Computed values

Crystal; Symmetry; System; Method; Remark; Result
monoclinic HfO2; P21/c; Al on Hf's site, net spin 1 μB at charge 0 and 0 μB at charge -1; DFT-r2SCAN; "the same atoms are lower as another defect; the host also self-traps holes; such energies were too low in their lab check"; vertical photoionization energy (hole release from charge 0) 1.16 eV
monoclinic gallium oxide; -; Cr substituting for Ga (Cr_Ga), Ga site type: 6 × O at mean 2.00 Å, spin polarization 2 μB at q = +1 and 3 μB at q = 0; DFT-r2SCAN; "the host also self-traps holes; such energies were too low in their lab check"; vertical photoionization energy (hole release from charge +1) 1.65 eV
hexagonal gallium nitride; -; Pb substituting for Ga (Pb_Ga), net magnetization 1 μB (q = 0), 0 μB (q = -1); DFT-r2SCAN; "one charge would lose its carrier to a band; such energies were too low in their lab check"; "vertical photoionization energy (electron release from charge -1) 0.44 eV; vertical emission energy if radiative (hole capture at charge -1) 1.92 eV"
wurtzite AlN; P63mc; interstitial H, net spin 0 μB at charge +1 and 1 μB at charge 0, in a metastable form at charge +1; DFT-r2SCAN; "one charge is never the lowest (negative U); such energies were too low in their lab check"; vertical photoionization energy (electron release from charge 0) 4.90 eV
monoclinic zirconia; P21/c, #14; Co substituting for Zr (Co_Zr), net magnetization 4 μB (q = +1), 5 μB (q = 0); DD-r2SCAN; "the same atoms are lower as another defect; the spin is unsure; the host also self-traps holes; such values missed their lab check"; vertical photoionization energy (hole release from charge +1) 1.86 eV
β-silicon nitride; P63/m, #176; Ge substituting for Si (Ge_Si), net magnetization 1 μB (q = -1), 0 μB (q = -2); DD-r2SCAN; "one charge is never the lowest (negative U); it has rearranged away from the named sites; such values missed their lab check"; "vertical photoionization energy (electron release from charge -2) 4.31 eV; vertical emission energy if radiative (hole capture at charge -2) 2.64 eV"
alpha-Al2O3; R-3c; Br on O's site, net spin 1 μB at charge 0 and 0 μB at charge -1; DFT-HSE06; "one charge is never the lowest (negative U); such energies were too low in their lab check"; "vertical photoionization energy (electron release from charge -1) 2.74 eV; vertical emission energy if radiative (hole capture at charge -1) 5.37 eV"
IGZO (InGaZnO4); P2/m, #10; N substituting for O (N_O), with an ordered cation distribution, O site with local environment 3 In + 1 Zn, mean neighbour distance 2.12 Å, net spin moment 1 μB when the charge is +4 and 2 μB when it is +3, in a metastable geometry when it is +3; DFT-HSE06; "it has rearranged away from the named sites; one charge is never the lowest (negative U); an unsure charge correction; such energies were too low in their lab check"; "vertical photoionization energy (electron release from charge +3) 1.63 eV; vertical emission energy if radiative (hole capture at charge +3) 1.39 eV"